Benchmark for Li2BaSiSe4 (I-42m)

### Band gap
| source | value | notes |
|---|---|---|
| experiment | 2.47 eV | tetragonal |
| HSEsol | 2.71 eV | calculated |
| an optimally tuned hybrid with spin-orbit coupling | 3.61 eV | calculated |
| PBEsol+D3 | 2.02 eV | calculated |
| PBEsol | 1.79 eV | calculated |
| HSE06 | 2.81 eV | calculated |
| SG4 | 1.79 eV | calculated |
| rSCAN | 2.35 eV | calculated |
| r2SCAN+rVV10 | 2.32 eV | calculated |
| LDA | 1.83 eV | calculated |
| r2SCAN | 2.39 eV | calculated |

### Lattice constant c
| source | value | notes |
|---|---|---|
| experiment | 8.253 Å | tetragonal |
| HSE06 | 8.387 Å | calculated |

### Lattice constant a
| source | value | notes |
|---|---|---|
| experiment | 6.921 Å | tetragonal |
| HSE06 | 6.922 Å | calculated |

### Density
| source | value | notes |
|---|---|---|
| experiment | 4.16 g/cm³ | tetragonal, calculated from X-ray cell |
| r2SCAN+rVV10 | 4.14 g/cm³ | calculated |
| r2SCAN | 4.06 g/cm³ | calculated |
| HSEsol | 4.22 g/cm³ | calculated |
| HSE06 | 4.093 g/cm³ | calculated |